Computed values

With rev-vdW-DF2, we obtain for PH3 on unpassivated RuAl(110) (coverage 1.00 per nm², intact) (remark: at best metastable, as a reacted form is lower in r2SCAN+rVV10) a min. d(P–Ru), adsorbate P to surface Ru of 2.30 Å.
With rev-vdW-DF2, we obtain for PF3 adsorbed on P-precovered Ru(0001) with 5.9 P atoms per nm² (1.02 nm² cell) (remark: the surface itself rearranges; an adsorbed state may be short-lived) a minimum bond length from adsorbed-species phosphorus to surface ruthenium of 2.26 Å and a d(F–P) in the adsorbate of 1.58 Å.